Simulation summary

With r2SCAN, we obtain for trigonal Mn₄Ga₂GeC (P3̄m1, No. 164) a density of states within about 0.2 eV of the Fermi level of 0.486 states/eV per atom, a spin polarisation near the Fermi level of -34.48 % and a largest spin moment on one atom of 3.597 μB.